| Compound | Symmetry | System | Theory | Result |
|---|---|---|---|---|
| ZrGe2O6 | P-31m | at 300 kelvin | r²SCAN | frequency below which heat is carried in 100 nm grains (50%) 128 cm-1; frequency below which heat is carried in 100 nm grains (90%) 350 cm-1 |
| BeCdSi2As4 | I-4 | - | HSE | electronic permittivity 10.1; refractive index 3.18; birefringence 0.043; reflectance below the gap 0.272; electronic polarisability 30.7 Å³ per formula unit |